Formula, Symmetry, Functional, Formation energy [eV per atom], measured
Mg-Zn-Al compound MgZnAl14, Amm2, r2SCAN, 0.05, -
PaUS4 (protactinium uranium sulfide), I41/amd, r2SCAN, -1.90, -
CeCo4B4-type HoRh4B4, -, r2SCAN, -0.65, -
Ba-Pt-Zn-In compound BaPt2ZnIn, I-4m2, r2SCAN, -0.73, -
YCrF7 (yttrium chromium fluoride), P21/c, r2SCAN+U, -3.47, -
Cu-Au-Ga compound Cu2AuGa, Pmmn, r2SCAN, -0.12, -
CaB6 (calcium hexaboride), Pm-3m, r2SCAN, -0.48, formation enthalpy = -28.6 kcal/mol (298 K)
CaLaRhGe2 (calcium lanthanum rhodium germanide), C2/m, r2SCAN, -0.82, -
KIrH2Cl8, P-1, r2SCAN+rVV10, -0.90, -
CuGaI2Br2, P1, r2SCAN+rVV10, -0.60, -
K2BaZn2S4 (potassium barium zinc sulfide), C2/m, r2SCAN+rVV10, -1.42, -
Hf-Co-Cu compound Hf4CoCu3, Pmm2, r2SCAN, -0.17, -